Simulation summary

When a surface Mo atom (bonded to H and 10 Mo, and to C of the adsorbate; level with the adsorbate-free surface's top heavy atom; one of 2 alike) beside reacted EtI (split into C2H5 (on Mo) and I (on Mo)) on bare Mo(110) slab (at a coverage of 0.89/nm²) is calculated with r2SCAN on r2SCAN+rVV10 geometries (remark: other products may be lower), the Mo Bader charge (ground state) is 0.15 e, the final-state Bader charge of Mo, including the core-hole charge is -0.30 e and the spread of initial-state Mo 3d5/2 binding-energy shifts over like sites (maximum minus minimum) is 0.11 eV.